Calculated properties

crystal & space group & case & theory & remark & result \\
\hline
monoclinic Nb$_3$Ni$_2$Si$_3$Ge & Cm & - & r2SCAN+rVV10 & - & density of states within about 0.2 eV of the Fermi energy 0.478 states/eV per atom \\
PtCu3 & Pm-3m & +3% uniaxial strain along [110] & r²SCAN & - & density of states within about 0.2 eV of the Fermi energy 0.409 states/eV per atom; strain energy 4.963 meV/atom; uniaxial stress (tension positive) 4.079 GPa \\
infinite-layer SrNiO$_2$ & - & - & optB88-vdW & - & density of states within about 0.2 eV of the Fermi energy 0.643 states/eV per atom; average electron speed at the Fermi level 2.364 10⁵ m/s; spin polarisation near the Fermi level -54.70 %; maximum local spin moment 0.395 Bohr magnetons \\
tetragonal Sc$_5$FePd$_4$ & P4/mmm & - & HISS & - & density of states within about 0.2 eV of the Fermi energy 0.379 states/eV per atom \\
orthorhombic TiRu$_3$Al$_5$ & Imm2 & at 5 GPa & TASK & - & density of states within about 0.2 eV of the Fermi energy 0.361 states/eV per atom \\
fluorite-type PtAl$_2$ & Fm$\bar{3}$m & -1% uniaxial strain along [111] & r²SCAN & - & density of states within about 0.2 eV of the Fermi energy 0.375 states/eV per atom; average electron speed at the Fermi level 10.40 10⁵ m/s; strain energy 0.792 meV/atom; uniaxial stress (tension positive) -1.434 GPa \\
La3B2C2N2 & C2/m & +0.5% biaxial strain in the (100) plane & rMS-RPBEl & - & density of states within about 0.2 eV of the Fermi energy 0.225 states/eV per atom \\
tetragonal HfFeBC & P4/nmm & +1.5% biaxial strain in the (001) plane & r2SCAN+SOC & not the ground state & density of states within about 0.2 eV of the Fermi energy 0.284 states/eV per atom; maximum local spin moment 1.646 Bohr magnetons; largest orbital moment magnitude on any atom 0.037 Bohr magnetons \\
cubic Ti$_3$SnC & Pm$\bar{3}$m & - & GGA-PBEsol & - & density of states within about 0.2 eV of the Fermi energy 1.091 states/eV per atom \\
La2Au3Al4Ge & P-4m2 & -1% uniaxial strain along [100] & r2SCAN-L & - & density of states within about 0.2 eV of the Fermi energy 0.384 states/eV per atom \\
rhombohedral RbNa$_2$P & R3m & on the lattice of CsNa2P & LDA & - & density of states within about 0.2 eV of the Fermi energy 0.243 states/eV per atom; average electron speed at the Fermi level 1.357 10⁵ m/s \\
Hf4TiAl3 & Fmmm & - & GGA-PBEsol & - & density of states within about 0.2 eV of the Fermi energy 1.050 states/eV per atom \\
Pt7Pb & Fm-3m & - & WC & - & density of states within about 0.2 eV of the Fermi energy 1.148 states/eV per atom \\
monoclinic W$_2$NbSe$_6$ & Cm & - & optB88-vdW & - & density of states within about 0.2 eV of the Fermi energy 0.412 states/eV per atom \\
hexagonal Sc$_4$C$_2$SbAs & P$\bar{6}$m2 & - & TPSS & - & density of states within about 0.2 eV of the Fermi energy 0.306 states/eV per atom \\
3R-TaS2 & R3m & +1% uniaxial strain along [1-100] & r2SCAN+D3(BJ) & - & density of states within about 0.2 eV of the Fermi energy 0.754 states/eV per atom; average electron speed at the Fermi level 2.666 10⁵ m/s; strain energy 1.100 meV/atom; uniaxial stress (tension positive) 1.844 GPa \\
monoclinic Sr$_2$RuCuZn$_6$ & C2/m & +2% biaxial strain in the (001) plane & HSE & - & density of states within about 0.2 eV of the Fermi energy 0.307 states/eV per atom; strain energy 2.828 meV/atom; mean in-plane stress σ$_∥$ (positive = tensile) 1.046 GPa \\
NbPt3 & Pmmn & -1% biaxial strain in the (001) plane & MS-PBEl & - & density of states within about 0.2 eV of the Fermi energy 0.612 states/eV per atom \\
Nb8Re & I4/mmm & - & LDA & - & density of states within about 0.2 eV of the Fermi energy 1.153 states/eV per atom \\
hexagonal TaAu$_3$ & P$\bar{6}$m2 & - & TM & - & density of states within about 0.2 eV of the Fermi energy 0.453 states/eV per atom; average electron speed at the Fermi level 6.095 10⁵ m/s \\
tetragonal SrMoPO$_2$ & P4/mmm & at 16 GPa & GGA-PBEsol & - & density of states within about 0.2 eV of the Fermi energy 0.286 states/eV per atom \\
In4SeS4 & C2/m & - & r²SCAN & - & density of states within about 0.2 eV of the Fermi energy 0.245 states/eV per atom \\
cubic ScPtCuGa & F$\bar{4}$3m & - & r2SCAN+D3(BJ)-ATM & - & density of states within about 0.2 eV of the Fermi energy 0.436 states/eV per atom; average electron speed at the Fermi level 5.979 10⁵ m/s \\
orthorhombic HfTiCu & Cmmm & - & r²SCAN & - & density of states within about 0.2 eV of the Fermi energy 0.485 states/eV per atom; VRH shear modulus G 58.27 GPa; Hill-averaged Young's modulus 151.8 GPa; polycrystalline Poisson's ratio ν (Hill average) 0.302; longitudinal sound velocity v$_l$ (polycrystalline) 4.660 km s⁻¹; polycrystalline transverse sound velocity 2.479 km s⁻¹ \\